Within PBEsol, the (010) surface of In2GaAl3P3As3 [Cm] (6.1 Å film) is found to have an ionization energy of 5.23 eV.

Within PET-OMat-S (machine-learned potential), a V_Mo⁰ center in tungsten molybdenum telluride WMoTe4 [P21/m] (24 atoms per supercell, pure elements as reference) (remark: doubtful: it includes the strain energy of another functional's geometry) is found to have a defect formation energy of 2.03 eV.

Within PBE, the (010) Ge3SSeTe surface [Cm] (8.0 Å thick layer) is found to have a calculated smallest direct gap of 1.119 eV.

the Ti-Nb-Co-Al compound Ti2NbCo8Al [Pmm2] was studied in PBEsol, where its lattice parameter a equals 4.636 angstrom, its unit cell dimension b equals 4.639 angstrom and its c equals 6.568 angstrom.

Sc2Ge2Te5 [P-3m1] was studied in rev-vdW-DF2, where its lattice parameter a equals 4.167 angstrom and its c equals 17.08 angstrom.

A (110) slab of gallium antimonide GaSb (13.0 Å thick layer) was studied in PET-OMat-S (machine-learned potential), where its surface energy σ equals 0.44 J/m2.

Within rSCAN, a (010) slab of Ti-Ni-Al compound TiNiAl4 [Amm2] (7.8 Å thick layer) (remark: doubtful: it includes the strain energy of another functional's geometry) is found to have a surface energy σ of 1.59 J/m2.

A V_Zr⁰ center (site 3 of 3) in zirconium aluminum oxide Zr10Al6O [P-31m] (34 atoms per supercell, pure elements as reference) was studied in PET-MAD-S 1.6 (machine-learned potential), where its defect formation energy equals 2.29 eV.

the Lu-Pt-Sn compound LuPtSn [P-62m] was studied in PBE, where its D(E) averaged from about 0.4 eV below to about 0.4 eV above E_F equals 0.359 states/eV per atom.

A (110) slab of scandium indium nitride ScInN2 [P4/mmm] (6.8 Å thick layer) was studied in PBE0 (remark: doubtful: the step to a band edge, which was taken from another method's bands, may not hold here), where its ionization energy equals 4.47 eV.

Within HSE06@PBE, a (100) slab of rubidium sulfide Rb2S3 [Cmc21] (11.3 Å thick layer) is found to have an ionization energy of 5.11 eV.

Within PBE, the Ir-Pt-Al compound Ir2PtAl4 [C2/m] is found to have a crystallographic density D_x of 9.287 g/cm³, a mean nearest-neighbour (NN) spacing of 2.521 angstrom, a lattice parameter a of 12.15 angstrom, a unit cell dimension b of 4.088 angstrom, a c of 5.085 angstrom and an angle between the a and c axes of the conventional cell of 103.2 deg.